The (101) surface of Sc5Au4In in P4/mmm (13.2 Å film) was studied in HISS, where its electronic DOS in a window of about ±0.2 eV centered on the Fermi energy equals 0.337 states/eV per atom.

A (101) slab of YCu₄Zn₂ in I4/mmm (11.6 Å film) was studied in r2SCAN+SOC (remark: doubtful: it includes the strain energy of another functional's geometry), where its surface formation energy equals 1.6 J/m².